Calculated properties

| Crystal | System | Theory | Remark | Δ(E_CBM − EF) at the top interface relative to the stoichiometric termination [eV] |
|---|---|---|---|---|
| zero-bias MIM junction of FE Hf0.5Zr0.5O2(001) (Pca2_1) with Mo(110) on both sides | 8-cation-plane ordered alloy film, Mo (bcc) strained to match, abrupt contacts, up-polarized single-domain state, P vs. cubic fluorite, top contact with 1/2 added O per terminal cation | RPBE on r2SCAN+rVV10 geometries | not checked against measurements | 0.05 |
| slab of Pca2_1 Hf0.5Zr0.5O2(001) in contact on both sides with the Si face of short-circuited CoSi2(001) electrodes | 8 cation planes thick, ordered alloy, fluorite-type CoSi2 strained to fit the film, abrupt single-domain model, polarization counted from cubic fluorite, with 1/2 H added for each outermost cation at its top interface, polarized toward the top interface | TASK on r2SCAN+rVV10 geometries | not checked against measurements; the electrode is strained by up to 5.1% | -0.63 |
| zero-bias MIM junction of FE Hf0.5Zr0.5O2(111) (Pca2_1) with Ru(0001) on both sides | 6 cation planes thick, ordered alloy, hcp Ru strained to fit the film, abrupt single-domain model, polarization counted from cubic fluorite, with In in place of all the outermost cations and 1/2 O removed for each outermost cation at its top interface, polarized away from the top interface | LDA on r2SCAN+rVV10 geometries | not checked against measurements | 0.83 |
| RuAl(110)/Pca2_1-Hf0.5Zr0.5O2(001)/RuAl(110) heterostructure under short-circuit boundary conditions | 8 cation planes thick, ordered alloy, CsCl-type RuAl strained to fit the film, abrupt single-domain model, polarization counted from cubic fluorite, with 1/2 O added and 1/2 H added for each outermost cation at its top interface, polarized toward the top interface | TASK on r2SCAN+rVV10 geometries | not checked against measurements | 0.13 |
| a shorted capacitor of polar (Pca21) ZrO2 (001) between W(110) electrodes | 8 cation planes thick, bcc W strained to fit the film, abrupt single-domain model, polarization counted from cubic fluorite, with 1/2 F added for each outermost cation at its top interface, polarized away from the top interface | LDA on r2SCAN+rVV10 geometries | not checked against measurements | -0.25 |